Simulation summary

crystal	symmetry	method	remark	formation energy [eV/atom]	measured
zirconium titanium selenide ZrTiSe4	P21/m	SevenNet-l3i5 (machine-learned potential)	-	-1.13	-
Ca2OF2	Cmmm	DFT (PBE)	doubtful: it includes the strain energy of another functional's geometry	-3.22	-
Ca3RhFeO6	R-3c	PBE+U	-	-2.49	-
silver cadmium aluminum sulfide AgCd2AlS4	Pmn21	DFT (PBEsol)	-	-0.69	-
ruthenium silicide RuSi	P-6m2	DFT (PBE)	-	-0.46	RuSi (phase not stated): formation enthalpy -84.098 kJ/mol
IrCo2Ni intermetallic	P3m1	DFT-LDA	doubtful: it includes the strain energy of another functional's geometry	0.13	-
GeMoS4	Imma	PET-MAD-S 1.6 (machine-learned potential)	-	-0.51	-
erbium manganese carbide ErMn12C6	R-3m	DFT (PBE)	-	-0.07	-
GeSb2Se4	I-4m2	rev-vdW-DF2	-	-0.17	-
hafnium zirconium titanium sulfide Hf2ZrTiS8	I-42m	DFT (PBEsol)	-	-1.34	-
indium manganese titanium telluride In2MnTiTe4	I-42m	DFT (PBEsol)	-	-0.23	-
Ca2CdCo3O6	Fmmm	PBE+U	-	-1.76	-